Q: What does r²SCAN+rVV10//PBE0-D3(BJ) give for the gas-phase reaction Al(iPr-amd)Cl2 → Al(CH3CH(CH3)NC(CH3)NCHCH3)Cl2 + CH3 (iPr-amd: N,N'-diisopropylacetamidinate) (remark: not checked against measurements)?
A: The reaction enthalpy at 298 K is 288.1 kJ mol⁻¹.

Task: estimate the r²SCAN+rVV10 result for MoCl$_{5}$ adsorbate on the (0001) surface of α-quartz SiO$_{2}$ with a geminal silanol coverage of 9.7 per nm² (non-dissociative adsorption, θ = 0.70 nm⁻²) (remark: this method missed its lab check).
Answer: adsorption energy (negative if bound) -0.88 eV